DFT results

| crystal | space group | system | method | remark | result |
|---|---|---|---|---|---|
| SrAuP | I-4m2 | - | DFT (LDA) | - | density of states within about 0.2 eV of the Fermi level 0.208 states/eV per atom |
| AlCHf2 MAX phase | P6_3/mmc | (11-20) slab, film 8.1 angstroms in thickness | DFT-PBEsol | - | work function 3.22 eV |
| CdSbP | C2 | Bi substituting for Sb, 1 in 8 | SevenNet-0 (machine-learned potential) | - | substitution energy 0.25 eV |
| BrCl3H2LiRb | P1 | - | DFT-PBEsol | - | transverse speed of sound in a polycrystal 1.538 km/s; elastic Debye temperature 178.8 K |
| Al2NP | R3m | (11-20) surface, 6.9 Å film | DFT (r2SCAN) | - | electron affinity 3.65 eV |
| N6NbTi3Zr2 | Pm | neutral Zr-on-Ti antisite (Zr_Ti) (site 2 of 3), calculated in a cell of 24 atoms | DFT-PBEsol | - | density of states within about 0.4 eV of the Fermi level 0.370 states/eV per atom |
| LaMgNO | Pca2_1 | (1 0 0) slab, film 8.5 angstroms in thickness | GW (G₀W₀@PBEsol) | - | calculated band gap 2.90 eV |
| Ag2Co3Cu2 | I4mm | (1 0 0) slab, film 6.6 angstroms in thickness | DFT-PBEsol | - | work function 4.52 eV |
| Al3Si2Y2 | C2/m | (1 0 0) slab, film 19.8 angstroms in thickness | HISS | - | calculated band gap 0.00 eV |
| AlPd | P2_13 | - | PBEsol+D3(BJ) | - | density of states within about 0.4 eV of the Fermi level 0.258 states/eV per atom |
| Cl6NaTl2Y | R-3 | (10-10) slab, film 8.7 angstroms in thickness | rVV10 | - | ionization potential 6.58 eV |
| Ca | - | (0001) film, about 13 Å thick, with La for the outermost Ca | DFT (r2SCAN) | - | density of states within about 0.2 eV of the Fermi level 2.222 states/eV per atom |
| V4MoPt5 | P4/mmm | (110) surface, 5.7 Å film | DFT (r2SCAN) | - | surface energy 2.82 J/m² |
| MgO8Ta2Ti | C2 | Nb atom occupying a Ti lattice site (Nb_Ti), 1 of 4 replaced | r²SCAN+D3(BJ) | doubtful: differences from other cells or methods may come from unequal k-meshes, smearings or other settings | largest spin moment on one atom 0.480 μB |
| Co3Ni2ZnSi9 | C2 | middle pair | hybrid DFT (HSE06) | doubtful: it includes the strain energy of another functional's geometry | interaction energy of the pair (negative for attraction) 0.140 eV |
| ordered Hg0.25Zn0.75Se0.25Te0.75 | Amm2 | neutral missing Te atom (V_Te) (next to 1 Hg and 3 Zn), supercell size: 32 atoms, reference: pure elements | r²SCAN+D3(BJ)-ATM | - | formation energy 1.71 eV |